Simulation summary

formula, case, functional, remark, rate constant at 200 °C expressed as log₁₀(k/s⁻¹), rate constant at 300 °C expressed as log₁₀(k/s⁻¹), rate constant at 400 °C expressed as log₁₀(k/s⁻¹)
subsurface H migration toward the (111) surface of Pd, "the most weakly bound atom of an adsorbed layer of 15.1 H atoms/nm² (9 per cell), with the others left on the surface, from its most stable site 2.15 to 4.3 Å deep to that up to 2.15 Å deep, no tunneling", r2SCAN+rVV10 + harmonic transition-state theory on rescaled rev-vdW-DF2 geometries and vibrations, not checked against measurements, 9.7, 10.1, 10.4
migration of atomic nitrogen into the Ru(10-15) stepped surface, "the most weakly bound atom of an adsorbed layer of 9.9 N atoms/nm² (10 per cell), with the others left on the surface, from its most stable site on the surface to that up to 2.15 Å deep", r2SCAN+rVV10 + harmonic transition-state theory on rescaled rev-vdW-DF2 geometries and vibrations, "not checked against measurements; metastable, as a structure with two adatoms bonded lies lower; rough, as the saddle is mainly a motion of other atoms; the saddle leads to a state with another adatom moved", -3.7, -0.7, 1.3
inward diffusion of H at the Al-terminated γ-TiAl(110) surface, "indices of the four-atom cell, the most weakly bound atom of an adsorbed layer of 10.2 H atoms/nm² (7 per cell), with the others left on the surface, from its most stable site on the surface to that up to 2.15 Å deep, no tunneling", rev-vdW-DF2 + harmonic transition-state theory, "not checked against measurements; rough, as the saddle is mainly a motion of other atoms", 2.3, 4.2, 5.5
outward migration of H at the FM Co(0001) surface, "the most weakly bound atom of an adsorbed layer of 14.7 H atoms/nm² (7 per cell), with the others left on the surface, from its most stable site 2.15 to 4.3 Å deep to that up to 2.15 Å deep, no tunneling", r2SCAN+rVV10 + harmonic transition-state theory on rescaled rev-vdW-DF2 geometries and vibrations, not checked against measurements, 4.9, 6.3, 7.3